Formula & System & Method & Remark & Result \\
\hline
α-In$_{2}$Se$_{3}$-type monolayer AlGaSe$_{3}$ (Se-Al-Se-Ga-Se, bottom to top) & fixed-lattice uniform reversal, polar form with bottom tetrahedral metal & GGA-PBEsol & not checked against measurements & barrier for switching out of the polar form 7.28 meV per 5-atom cell; reverse switching barrier (reversed → polar) 397.27 meV per 5-atom cell \\
monolayer of In$_{2}$Se$_{2}$Te adopting the α-In$_{2}$Se$_{3}$ structure, layer sequence Se–In–Te–In–Se from top to bottom & uniform polarization reversal at fixed lattice & GGA-PBEsol & not checked against measurements; rough, as the gap is nearly or fully closed; the gap closes away from the polar form, so it's sensitive to the k-mesh & ferroelectric switching barrier 9.75 meV per 5-atom cell \\